crystal & case & method & remark & energy relative to 0.875 perovskite CaTiO3 + 0.125 perovskite NaTaO3 [meV per formula unit] \\
\hline
(Na, Ta) co-substituted perovskite CaTiO$_{3}$ (1 Na on Ca sites and 1 Ta on Ti sites per 8 formula units) & single SQS, relaxed to zero stress & HSE06 on r²SCAN+rVV10 geometries & not checked against measurements; the perovskite cell's tilts and polarity may come from its cation order & 21.0 \\